First-principles data

Q: What does RPBE ΔSCF on r2SCAN+rVV10 geometries give for a surface Ru atom (bonded to H, 6 Al and 4 Ru, and to C and Ga of the adsorbate; 0.2 Å above the adsorbate-free surface's top heavy atom) beside intact adsorbed GaEt3 on bare RuAl(110) (coverage 1.00 per nm²) (remark: its lab check passed, but had no case like this; partly dissociated, with a bond stretched by over 18%; at best metastable, as a reacted form is lower)?
A: The binding energy offset of the ruthenium 3d5/2 photoemission peak from the substrate's own peak is 0.11 eV.